Calculated properties

formula	space group	system	method	result	experimental value
Rh	Fm-3m	(331) surface	DFT (r2SCAN)	electron work function 4.66 eV	Rh (fcc, Fm-3m): work function 4.8 eV (photoelectric)
FeCo4	I4/m	-	DFT (r2SCAN)	mean atomic volume 11.1 A^3/atom	-
monoclinic copper magnesium titanium oxide Cu2MgTiO4	C2/m, monoclinic	-	DD-r²SCANH with spin-orbit coupling	theoretical energy gap 2.05 eV	-
CaPbMgWO6	Pc	-	r²SCAN+rVV10	mass density 7.59 g/cm³; energy above the convex hull of competing phases 17 meV atom⁻¹; cohesive energy per atom 5.85 eV atom⁻¹	-
orthorhombic potassium palladium telluride K2PdTe2	Immm, orthorhombic	-	DD-RSH-CAM with spin-orbit coupling	theoretical DD-RSH-CAM minimum direct gap minus fundamental gap 1.17 eV	-
Ba3ScNbO6Br	P4/nmm	-	r²SCAN+rVV10	incompressibility 83 GPa	-
umangite (Cu3Se2)	-	(001) surface, slab: large	DFT (r2SCAN)	hydrogen adsorption energy calculated with the r²SCAN functional 0.57 eV; CO adsorption energy (r2SCAN) -0.93 eV; r2SCAN adsorption energy of H relative to that of CO 1.50 eV	-
orthorhombic Nb10Co2Pt3 intermetallic	Pnnm, orthorhombic	neutral V_Nb center, Nb-rich	DFT (r2SCAN)	E_form 2.50 eV	-
monoclinic Ag2SiTe3	Cc, monoclinic	-	hybrid DFT (HSE06)	theoretical smallest direct gap 1.00 eV; theoretical Eg (with SOC) 0.83 eV	-
orthorhombic niobium tin selenide Nb6SnSe	Pmma, orthorhombic	-	DFT (r2SCAN)	mass density 8.23 g/cm³; cohesive energy per atom 5.76 eV atom⁻¹; DOS(EF) 0.758 per eV per atom	-
orthorhombic calcium gallium oxide CaGa2O4	Pna2_1, orthorhombic	-	DFT (r2SCAN)	mass density 4.44 g/cm³; energy above the convex hull of competing phases -2 meV atom⁻¹; cohesive energy per atom 5.19 eV atom⁻¹	-
cubic Sc2NiGa intermetallic	Fm-3m, cubic	(211) surface	DFT (r2SCAN)	electron work function 3.41 eV	-
rhombohedral MnPt2Zn2Al2 intermetallic	R-3m, rhombohedral	-	hybrid DFT (HSE06)	theoretical energy gap 0.00 eV	-
tetragonal Fe3Co intermetallic	P4/mmm, tetragonal	(100) surface	RPBE	non-dissociative N2 adsorption energy with the RPBE functional -0.31 eV	-
cubic NiB32As32	P-43m, cubic	-	DFT (r2SCAN)	net magnetic moment μ 0.00 μB per atom	-
trigonal Sc3CdB4Sb2	P-3m1, trigonal	-	DFT (r2SCAN)	ΔEf -0.61 eV atom⁻¹	-